Computed values

[HSE06] strontium manganese scandium selenide Sr2MnScSe5 (Cmc21): theoretical band gap = 0.00 eV